First-principles data

DFT (PBE) predicts that Bi2TiAlO6 (No. 225) (under 3 GPa pressure) (remark: doubtful) has a D(E) averaged from about 0.2 eV below to about 0.2 eV above EF of 0.344 states/eV per atom. r2SCAN+rVV10 gives ordered In0.5Ga0.5O (No. 194) (remark: doubtful: it includes the strain energy of another functional's geometry) a ΔE (vs. R3m phase) of -220.5 meV/atom. PBE+D3(BJ) gives YAlO3 (No. 160) a theoretical density of 4.325 g/cm3, an average distance from each atom to its closest neighbor of 2.066 Å, a lattice parameter a of 3.379 Å, a c-axis lattice parameter of 19.09 Å and an avg. NN distance at the Y site (4 neighbors) of 2.068 Å. When YAlO3 (perovskite, Pnma) is measured, the density is 5.35 g/cm³ (from unit-cell volume). HSE06@PBE predicts that Tl2HCl (No. 127) has a theoretical band gap of 1.39 eV. optB88-vdW predicts that LuNi2Si2 (I4/mmm) has a theoretical band gap of 0.00 eV. DFT (PBE) gives Mo2Cr (P-3m1) a volume of 14.8 Å³/atom. DFT (PBE) gives CdZnSeTe (R3m) (-1.6% biaxial strain in the (0001) plane) an out-of-plane strain ε⊥ for the (0001) orientation of 1.108 %. SevenNet-l3i5 (machine-learned potential) predicts that MgCdZnSe3 (No. 156) has a volume of 26.8 Å³/atom.